Simulation summary

Within r²SCAN+rVV10, cerium-doped ZrO₂, monoclinic P21/c polymorph, 6.25% cation-site doping (coherent with the (001) plane of the polar phase at +3% biaxial strain, in its own most stable orientation, one SQS supercell (Zr₃₀Ce₂O₆₄)) (remark: not checked against measurements) is found to have an energy relative to the polar Pca21 film of -82.9 meV per formula unit. Within G0W0@ωB97X-D3(BJ)//ωB97X-D3(BJ), gaseous W(OH)4 (name: tetrahydroxotungsten) (remark: not checked against measurements) is found to have a binding energy of occupied level 1 (counted from the highest, with levels of like energy grouped) of 7.0 eV, a binding energy of occupied level 2 (counted from the highest, with levels of like energy grouped) of 11.4 eV, a binding energy of occupied level 3 (counted from the highest, with levels of like energy grouped) of 11.7 eV, a binding energy of occupied level 4 (counted from the highest, with levels of like energy grouped) of 12.2 eV, a binding energy of occupied level 5 (counted from the highest, with levels of like energy grouped) of 12.6 eV and a binding energy of occupied level 6 (counted from the highest, with levels of like energy grouped) of 13.1 eV. An ordered monolayer of the thiol C4H10S (R-SH → RS* + H*, R = butyl, H* on a surface anion) on clean GaN(101̄0) (packing density 2.43 molecules/nm², 2 per supercell) was studied in BEEF-vdW on rev-vdW-DF2 geometries (remark: this kind of calculation missed its lab check; such changes were mostly too negative), where its change in work function on coating (the step in the vacuum level, with no band bending) equals -0.77 eV. gaseous Ti(OMe)3(OSiMe3) (name: trimethoxo(trimethylsiloxo)titanium) was studied in ωB97M-V//ωB97X-D3(BJ), where its O 2p share of the orbital emptied by vertical ionization equals 48 %, its C 2p share of the orbital emptied by vertical ionization equals 37 %, its H 1s share of the orbital emptied by vertical ionization equals 5 % and its root-mean-square radius of the orbital emptied by vertical ionization equals 2.4 Å. Within r²SCAN ΔSCF on r²SCAN+rVV10 geometries, a surface Si atom (bonded to Cl, Si and Ge, and to 2 F of the adsorbate; 1.7 Å below the adsorbate-free surface's top heavy atom) beside reacted XeF2 (split into Xe (with no bond to the surface), F (on Ge and Si) and F (on Si)) on Cl-terminated Si₀.₅Ge₀.₅(100)-(2×1) (one Cl per dimer atom) (0.82 nm⁻² coverage) (remark: its lab check passed, but had no case like this; one random arrangement of the alloy; other products may be lower) is found to have a core-level Si 2p3/2 binding energy (from the vacuum level of the adsorbate-free surface, calibrated to one measured line) of 107.68 eV, a core-level Si 2p3/2 binding-energy shift (relative to the substrate's own line) of 2.37 eV, an initial-state part of the Si 2p3/2 shift (relative to the substrate's own line) of 1.64 eV and a final-state (screening) part of the Si 2p3/2 shift (relative to the substrate's own line) of 0.73 eV. HfO₂ in the orthorhombic Pbcn structure with 3.12% Be on the cation sublattice and 1.56% charge-compensating vacancies on the O sublattice (coherent with the (111) plane of the polar phase at +2% biaxial strain, in its own most stable orientation, one SQS supercell (Hf₃₁BeO₆₃)) was studied in HSE06 on r²SCAN+rVV10 geometries (remark: not checked against measurements), where its energy relative to the polar Pca21 film equals 7.4 meV per formula unit. an isolated Ni adatom at the B-type step (triangular microfacet) on Zr(0001) was studied in r²SCAN+rVV10 (remark: the adatom is metastable, as it's lower once it enters or rearranges the surface; the slab's magnetism may be an artefact), where its energy at the step's foot relative to the terrace equals -0.578 eV. Aluminum-site bismuth in Al₇BN₈ (Cm) (atomically ordered alloy, substitution at the 4b Wyckoff site, 4 neighbouring N atoms, average site–N distance 1.88 Å) was studied in G0W0 from r²SCAN + r²SCAN relaxation energies (remark: spin-orbit coupling matters here, and is left out; the host's gap may be too narrow; not converged with the cell's size; not checked against measurements), where its transition level above valence band (+2/+1) equals 1.89 eV and its transition level above valence band (+1/0) equals 2.29 eV. Hydrogen in an interstitial position in gallium antimonide-I (defects of charge -1 at 1 × 10²⁰ cm⁻³, no scattering by free electrons or holes) was studied in r²SCAN + T-matrix and Boltzmann transport (remark: this method missed its lab check on dopants that give free carriers; the defect's scattering is probably a little low), where its mean phonon-defect scattering rate from the force-constant change alone (0.5 THz) equals 0.098 ns⁻¹, its mean phonon-defect scattering rate from the force-constant change alone (1 THz) equals 2.9 ns⁻¹, its mean phonon-defect scattering rate from the force-constant change alone (1.5 THz) equals 48 ns⁻¹, its mean phonon-defect scattering rate from the force-constant change alone (2 THz) equals 51 ns⁻¹ and its mean phonon-defect scattering rate from the force-constant change alone (3 THz) equals 37 ns⁻¹. the elementary step AlH(CH₃)₂* → Al(CH₃)₂* + H* on Al₃Sc(111) (Al/Sc termination, I precoverage 5.2 nm⁻²) (A = 1.16 nm²) was studied in optB88-vdW//rev-vdW-DF2 (remark: the same calculation in rev-vdW-DF2 missed its lab check on clean surfaces' barriers; any barrier to entering the layer is left out), where its energy of the transition state relative to the gas-phase reactant equals -1.14 eV. an added Ir atom in a-Al₂SiO₅ (q = +2 e, Fermi level in mid-gap, arithmetic mean over the global-minimum sites of the cells) was studied in HSE06 on r²SCAN geometries (remark: not checked against measurements; a learned potential made the glass), where its solution energy (against a free Ir atom) equals -1.89 eV. NO adsorbed on the (0001) surface of ruthenium precovered with 2.9 tmm per nm² (1.02 nm² cell, tmm: trimethylenemethane) was studied in RPBE//rev-vdW-DF2 (remark: the same calculation in rev-vdW-DF2 missed its lab check on clean surfaces), where its adsorption energy (negative if bound) equals -1.79 eV and its change in adsorption energy from the clean surface (positive if weaker) equals 0.39 eV. Within rev-vdW-DF2, the reaction CHCF* → CCF* + H* on Ir(100) (remark: not checked against measurements) is found to have a reaction energy (each species adsorbed separately) of 0.46 eV. An added Pd atom in hafnium nitride (HfN) (Fm3̄m) (on a N site, having kicked out the N atom) was studied in r2SCAN meta-GGA, where its Bader charge of Pd equals -1.34 e, its magnetic moment of Pd equals 0 μB, its relaxation volume equals 26.3 Å³, its shortest Pd-N distance equals 2.00 Å and its shortest Pd-Hf distance equals 2.41 Å. the pre-reactive complex for gas-phase ligand exchange between TiHBr₃ and AlH₃ to form TiH₂Br₂ and AlH₂Br (singlet spin state) was studied in ωB97X-D3(BJ), where its H-Al Mayer bond order (additional bond between the two reactants) equals 0.58 and its total Hirshfeld charge on the first reactant's atoms equals -0.19 e. Within PBEsol on HSE06 geometries, aluminum-site magnesium next to a nitrogen-site vacancy in 2H-aluminum nitride (charge -1, spin 1/2, about Cs symmetry, nucleus: Al with 3 N at 1.90 Å, with the most spin) (remark: the sign means little, as η is near 1) is found to have a quadrupole coupling eQVzz/h of ²⁷Al of 3.58 MHz.